Simulation summary

At the BLYP+D3 level, InGaSb2 in P3m1 shows a formation enthalpy of -0.2 eV atom⁻¹.
According to DFT (PBEsol), InS in P6_3/mmc, #194 (starting prototype: NiAs) has a N(E) within ~0.2 eV of EF of 0.317 states/eV per atom and an average vF of 7.460 10⁵ m/s.
According to r2SCAN meta-GGA, an atomically thin sheet of HfTiSe4 (+4% uniaxial strain along the shortest lattice vector, other dimensions fixed) has a calculated Eg (direct) of 0.247 eV.
According to r2SCAN+rVV10, AuSbAsCl in P3m1, #156 (at 2 GPa) has a N(E) within ~0.4 eV of EF of 0.393 states/eV per atom.
At the DFT (PBE) level, TaTiC2 in P4/mmm, #123 shows a N(E) within ~0.2 eV of EF of 0.302 states/eV per atom, an average vF of 6.785 10⁵ m/s, a VRH shear modulus G of 213.1 GPa, a VRH Young's modulus of 514.3 GPa, a single-crystal elastic constant C11 of 565.9 GPa and a single-crystal elastic constant C12 of 186.2 GPa.
According to r2SCAN meta-GGA, D019 YAl3 in P63/mmc (-1.2% biaxial strain in the (0001) plane) (remark: without LO-TO splitting) has a top zone-centre optical mode of 337 cm^-1.
At the r2SCAN+D3(BJ) level, TaCl2I2 in Immm, #71 (shear strain of +4.5% between the [010] and [100] directions) shows a mean nearest-neighbour distance of 2.521 Å, a shortest I–neighbor distance in the first coordination shell of 2.752 Å and a distance from I to its farthest first-shell neighbor of 2.901 Å.
At the DFT (PBE) level, Hf2Zr3Ga in P-6m2, #187 shows a N(E) within ~0.2 eV of EF of 0.865 states/eV per atom.